Calculations on the reaction Ru(cymene)(tmm)* → Ru(cyclo[C(CH(CH3)2)CHCHC(CH2)CHCH])(tmm)* + H* on Ru(0001) precovered with 10.1 H per nm² (1.59 nm² cell, cymene: p-cymene, tmm: trimethylenemethane) with harmonic transition-state theory on optB88-vdW//rev-vdW-DF2 (remark: the same calculation in rev-vdW-DF2 missed its lab check on clean surfaces' barriers; the search may have missed a lower arrangement of the layer; any barrier to entering the layer is left out; may be too fast, as any rise to the separated fragments isn't counted) yield a log10 of the reactive sticking probability at 300 °C, assuming no blocking by the layer of 0.0.
Calculations on HCOOH* → COOH* + H* on Mo(110) precovered with 2.7 CH2CHCH2/nm² (1.12 nm² cell) with harmonic transition-state theory on optB88-vdW//rev-vdW-DF2 (remark: the same calculation in rev-vdW-DF2 missed its lab check on clean surfaces' barriers; any barrier to entering the layer is left out) yield a log10 of the reactive sticking probability at 300 °C, assuming no blocking by the layer of 0.0.
With harmonic transition-state theory on rev-vdW-DF2, we obtain for SiCl2* → SiCl* + Cl* on Rh(111) precovered with 7.9 CO/nm² (1.01 nm² cell) (remark: this method missed its lab check on clean surfaces' barriers; any barrier to entering the layer is left out) a log10 of the reactive sticking probability at 300 °C, assuming no blocking by the layer of 0.0.
Calculations on C2H4* → CH2CH* + H* on Ir(111) precovered with 7.8 CH/nm² (1.03 nm² cell) with harmonic transition-state theory on optB88-vdW//rev-vdW-DF2 (remark: the same calculation in rev-vdW-DF2 missed its lab check on clean surfaces' barriers; any barrier to entering the layer is left out) yield a log10 of the reactive sticking probability at 300 °C, assuming no blocking by the layer of -1.5.